DFT results

DFT-r2SCAN predicts that CrMn2SnC (P4/mmm) has an enthalpy of formation of -0.04 eV/atom.
HSE06+D3 predicts that KPbOF (P4/nmm) has an enthalpy of formation of -1.88 eV/atom.
DFT-HSE06 predicts that cubic CdCl₄Tl₂ (#227) has a calculated band gap of 3.12 eV.
r²SCAN+rVV10 predicts that trigonal F₂Mn₂O (#164) has an enthalpy of formation of -2.44 eV/atom.
r²SCAN+rVV10 gives the (0001) surface of trigonal CsP₃Zr₂ (#164) a surface energy σ of 0.56 J m⁻².
DFT-r2SCAN gives rhombohedral B₆Mo₂Ti (#166) an enthalpy of formation of -0.59 eV/atom.
VASP (mBJ) gives 1.15 µm of Al2Ga2As3P, doped to 1e15 cm⁻³ a V_(BR) of 55.3 V and a threshold for impact ionisation by electrons of 3.14 eV.
DFT-r2SCAN predicts that orthorhombic GeLaRu (#63) has an average volume per atom of 22.2 Å³ per atom.
DFT-PBE predicts that Ba3Ca2LaSi3 (P4/nmm) has a volumetric mass density of 3.88 g/cm³, a formation energy ΔE_cp relative to the most competing phases of 45 meV per atom, a cohesive energy per atom of 3.46 eV/atom and a DOS at the Fermi level of 0.47 per eV per atom.
DFT-r2SCAN gives orthorhombic AlCGd₂Ni₂ (#71) an enthalpy of formation of -0.46 eV/atom.
PBEsol Born-Oppenheimer dynamics gives germanium ejected from its site in the SiC lattice a threshold displacement energy (TDE) of 21.9 eV.
r²SCAN+rVV10 predicts that the (100) surface of K2ThC6 (C2/c) has a surface energy σ of 0.28 J m⁻².
DFT-r2SCAN gives the (111) surface of cubic Os₂SiTi (#225) a surface energy σ of 3.31 J m⁻².
r²SCAN+rVV10 predicts that GdSbO2Br2 (P4mm) has an average volume per atom of 19.6 Å³ per atom.
DFT-r2SCAN gives Sr2CoSbO6 (P-1) a volumetric mass density of 6.06 g/cm³, a formation energy ΔE_cp relative to the most competing phases of 28 meV per atom and a cohesive energy per atom of 5.02 eV/atom.
r²SCAN+rVV10 predicts that the (111) surface of monoclinic C₂La₂Te (#14) has a vacuum work function of 2.77 eV.